DFT results

polar o-phase (Pca21) HfO2 (001) film with 6 layers of metal ions and vacuum on both sides, bulk polarization along c, 1×2 supercell (52 Å²) containing 2 La in place of Hf in the central layers and 1 O vacancy, with 2 OH⁻ bound to the positive termination and as many H⁺ to the negative
functional: LDA on r²SCAN+rVV10 geometries
remark: not checked against measurements; the doped film is only metastable
dopant solution energy (source: hexagonal La2O3, sink: monoclinic HfO2): 0.02 eV per La